Calculated properties

compound & symmetry & case & method & remark & result \\
\hline
RbZn$_{2}$BO$_{3}$Br$_{2}$ & R32 & point defect $\mathrm{V_{Br}}^{0}$, 36-atom supercell, elemental reference states & PBEsol & - & formation energy 3.66 eV \\
ErSF(100) surface & P4/nmm & 5.6 Å slab & MACE-MPA-0 (machine-learned potential) & not the ground state & surface energy γ 0.73 J m⁻² \\
Ga$_{5}$AlP$_{4}$As$_{2}$ & Pm & point defect $\mathrm{N_{P}}$ (site 1 of 4), site fraction 1/8 & PBEsol & - & energy of substitution 1.13 eV \\
LiSn3BiTe5 & R3m & (11-20) surface, 6.6 Å film & HSE06 & - & calculated smallest direct gap 0.773 eV \\